| compound | space group | system | theory | result |
|---|---|---|---|---|
| ordered Hf0.25Zr0.75 | Pmmn, No. 59 | - | r²SCAN | mean Bader atomic volume of hafnium 27.5 Å3; mean Bader atomic volume of zirconium 21.8 Å3 |
| B3 Ni1 Rh3 | R-3, No. 148 | - | r²SCAN | ρλ product along the least favorable axis 20.2 ×10⁻¹⁶ Ω m² |
| Y2(SeO4)3 | R-3c | - | r²SCAN | VB1–VB2 splitting 0.00 eV |
| F1 La3 Mo4 O16 | P-1, No. 2 | - | r²SCAN | VB1–VB2 splitting 0.00 eV |
| Al1 Co2 Hf2 Ir2 Mg1 | P-4m2, No. 115 | - | r²SCAN | mean atomic volume 15.1 Å3/atom |
| Ag1 Ca1 Pt1 Sr1 | Amm2, No. 38 | - | r²SCAN | plasma energy 4.09 eV; Fermi-surface rms average of vF 6.61 ×10⁵ m/s; ρλ 20.8 ×10⁻¹⁶ Ω m²; minimum plasma frequency 3.25 eV; ωp,max 4.89 eV; resistivity–mean free path product along the best axis 15.6 ×10⁻¹⁶ Ω m² |
| F6 Sn1 Ti1 | C2/m, No. 12 | - | HSE06 | calculated Eg^dir 3.86 eV; calculated band gap including spin-orbit coupling 3.79 eV; calculated minimum direct band gap with spin-orbit coupling 3.85 eV |
| Eu1 Os1 Rh1 Si2 | I-4m2, No. 119 | 151Eu Mössbauer spectroscopy | r²SCAN | δ(Eu) relative to EuF3 -6.4 mm/s; nuclear quadrupole coupling constant of europium -19.08 mm/s; electric field gradient Vzz at Eu -15.2 ×10²¹ V/m²; asymmetry parameter η of the Eu EFG tensor 0.00 |
| B1 Co1 In1 Ni2 | P4/mmm, No. 123 | - | r²SCAN | calculated VBM–CBM gap 0.00 eV |
| B4 Cs2 Ge1 S9 | C2, No. 5 | - | r²SCAN+rVV10 | electron effective mass for density of states calculations 1.4 mₑ; CB effective density of states at 300 K 4.2e+19 cm⁻³; energy separation to the next conduction band 0.36 eV; effective hole mass 2.5 mₑ; mdh* 2.4 mₑ; effective valence band density of states (300 K) 9.1e+19 cm⁻³ |
| Co1 Ga3 Sc3 Sn2 | P-62m, No. 189 | - | r²SCAN | ρλ product along the least favorable axis 25.5 ×10⁻¹⁶ Ω m² |
| Ca2 Ir1 N2 Rh1 | Pmmm, No. 47 | - | r²SCAN | elastic stiffness constant C11 465 GPa; elastic stiffness constant C12 59.1 GPa; elastic stiffness constant C13 71.4 GPa; elastic stiffness constant C22 361 GPa; elastic stiffness constant C23 70.0 GPa; elastic stiffness constant C33 74.3 GPa |
| Ba3Mg8Zn | R3m | - | r²SCAN | Mg–Zn nearest-neighbor distance 3.10 Å; nearest-neighbour spacing d(Mg–Mg) 3.15 Å; Ba–Mg nearest-neighbor distance 3.61 Å |
| SrCaYRuO6 | Pc | - | r²SCAN | largest local spin moment inside an integration sphere 1.60 μ_B; min E(other magnetic orders) − min E(altermagnetic orders) -0.3 meV per magnetic atom |
| Mg2 Na3 S6 Sb1 | C2/m, No. 12 | - | r²SCAN | mean atomic volume 20.1 Å3/atom |
| Hf1 Mg1 Rh1 Zn1 | F-43m, No. 216 | - | r²SCAN | volume-normalised absorption cross-section of a small spherical particle in water over 400–700 nm 16 μm²/μm³; volume-normalised absorption cross-section of a small spherical particle in water over 700–1350 nm 7.3 μm²/μm³ |
| Sn2OF2 | C2/m | - | r²SCAN+rVV10 | hole effective mass along c 0.68 mₑ; hole effective mass along b 1.2 mₑ; hole effective mass perpendicular to the bc plane 3.4 mₑ |
| Bi1 Mg1 Pd14 | P4/mmm, No. 123 | - | r²SCAN | mean atomic volume 15.5 Å3/atom |
| B2 Cl8 Pb1 | C2/c, No. 15 | - | r²SCAN+rVV10 | B–Cl nearest-neighbor distance 1.79 Å; Pb–Cl nearest-neighbor distance 2.93 Å |
| Au1 Cu1 Sr2 | P21/m, No. 11 | - | r²SCAN | Sr 4d projected DOS at the Fermi level (states/eV per Sr atom) 0.67; Cu 3d projected DOS at the Fermi level (states/eV per Cu atom) 0.057; Au 5d projected DOS at the Fermi level (states/eV per Au atom) 0.050 |
| Sc1 Se1 | Cmcm, No. 63 | - | r²SCAN+rVV10 | enthalpy of formation -1.73 eV atom⁻¹ |
| Ag1 La4 Rh1 | F-43m, No. 216 | - | r²SCAN | La 5d projected DOS at the Fermi level (states/eV per La atom) 1.12; La 4f projected DOS at the Fermi level (states/eV per La atom) 0.097; Rh 4d projected DOS at the Fermi level (states/eV per Rh atom) 0.23; Ag 4d projected DOS at the Fermi level (states/eV per Ag atom) 0.064 |
| P5 Y6 | C2/m, No. 12 | - | r²SCAN | plasma energy 2.51 eV; Fermi-surface rms average of vF 4.96 ×10⁵ m/s; ρλ 40.2 ×10⁻¹⁶ Ω m²; minimum plasma frequency 2.37 eV; ωp,max 2.67 eV; resistivity–mean free path product along the best axis 35.4 ×10⁻¹⁶ Ω m² |
| B1 Mg1 Rh3 | Imm2, No. 44 | - | r²SCAN | absorptive part of the interband relative permittivity at 0.5 eV 67; absorptive part of the interband relative permittivity at 0.75 eV 49; absorptive part of the interband relative permittivity at 1 eV 41; absorptive part of the interband relative permittivity at 1.25 eV 36; absorptive part of the interband relative permittivity at 1.5 eV 28; absorptive part of the interband relative permittivity at 2 eV 25 |